Simulation summary

| crystal | symmetry | case | method | result |
|---|---|---|---|---|
| LiTlBr₂ | #63 | - | DFT-PBEsol | calculated E_g^dir 3.218 eV |
| CdZn3Se2Te2 | Pm | -3.6% biaxial strain in the (010) plane | DFT-r2SCAN | energy difference ΔE with respect to the unstrained lattice 21.78 meV/atom; mean in-plane stress σ_∥ (positive = tensile) -3.591 GPa |
| Sc2InYN4 | C2/m | - | r2SCANh | calculated E_g^dir 2.265 eV |
| Hf₂MoAg | #225 | - | PET-OMAD-S (machine-learned potential) | VRH shear modulus G 48.04 GPa; E_VRH 130.2 GPa; elastic stiffness constant C11 196.0 GPa; elastic stiffness constant C12 126.3 GPa; elastic stiffness constant C44 59.60 GPa; Poisson's ratio ν_H in the Hill approximation 0.355 |